DFT results

According to r2SCAN meta-GGA, monoclinic Fe₂Sb₃As (Pm) has a total spin moment (SOC included) of 0.92 μB per formula unit. According to r2SCAN meta-GGA, tetragonal La₅Ni₂Au (I4/mcm) has a total spin moment (SOC included) of 1.24 μB per formula unit. At the r2SCAN meta-GGA level, orthorhombic ThNi (Pnma) shows a total spin moment (SOC included) of 0.10 μB per formula unit. At the r2SCAN meta-GGA level, Ni2CuAu (I-4m2) shows a total spin moment (SOC included) of 1.27 μB per formula unit. At the r2SCAN meta-GGA level, orthorhombic Y₅Bi (Cmmm) shows a total spin moment (SOC included) of 0.95 μB per formula unit. At the r2SCAN meta-GGA level, Pu2O5 (C2/c) shows a total spin moment (SOC included) of 5.72 μB per formula unit. According to r2SCAN meta-GGA, Sr2Cu3O4I2 (I4/mmm) has a total spin moment (SOC included) of 1.00 μB per formula unit. At the r2SCAN meta-GGA level, rhombohedral Y₃Ni₈Pt (R3m) shows a total spin moment (SOC included) of 1.56 μB per formula unit. According to r2SCAN meta-GGA, orthorhombic Sc₅Bi (Cmmm) has a total spin moment (SOC included) of 3.48 μB per formula unit. According to r2SCAN meta-GGA, Y4PtSe3 (I4/mmm) has a total spin moment (SOC included) of 1.16 μB per formula unit. At the r2SCAN+rVV10 level, La5GaBi2 (Pbam) shows a total spin moment (SOC included) of 2.99 μB per formula unit. According to r2SCAN meta-GGA, cubic La₃Sn (Pm3̄m) has a total spin moment (SOC included) of 0.43 μB per formula unit. According to r2SCAN meta-GGA, hexagonal Y₅Sn₃ (P6₃/mcm) has a total spin moment (SOC included) of 0.58 μB per formula unit. According to r2SCAN meta-GGA, orthorhombic In₂HfF₁₁ (Ibam) has a total spin moment (SOC included) of 1.00 μB per formula unit. At the r2SCAN meta-GGA level, cubic Ta₃Co₃N (Fd3̄m) shows a total spin moment (SOC included) of 4.65 μB per formula unit. According to r2SCAN meta-GGA, orthorhombic Ba₇Au₂In₂ (Cmmm) has a total spin moment (SOC included) of 0.49 μB per formula unit. At the r2SCAN meta-GGA level, tetragonal TaNi₁₄Ga (P4/mmm) shows a total spin moment (SOC included) of 6.48 μB per formula unit. At the r2SCAN meta-GGA level, Sc13Hf3 (Amm2) shows a total spin moment (SOC included) of 6.61 μB per formula unit. At the r2SCAN meta-GGA level, tetragonal Sr₂Rh₄InSb₃ (P4̄m2) shows a total spin moment (SOC included) of 0.52 μB per formula unit. According to r2SCAN meta-GGA, orthorhombic TiW (Cmmm) has a total spin moment (SOC included) of 0.32 μB per formula unit. According to r2SCAN+U+rVV10, monoclinic Fe₂AuCl₆ (C2) has a total spin moment (SOC included) of 0.99 μB per formula unit. According to r2SCAN meta-GGA, trigonal V₃PtBe₈ (P3m1) has a total spin moment (SOC included) of 1.11 μB per formula unit. According to r2SCAN meta-GGA, rhombohedral Na₆SbF₁₂ (R3̄) has a total spin moment (SOC included) of 1.00 μB per formula unit. At the r2SCAN meta-GGA level, trigonal SrZnIO₆ (P312) shows a total spin moment (SOC included) of 1.00 μB per formula unit.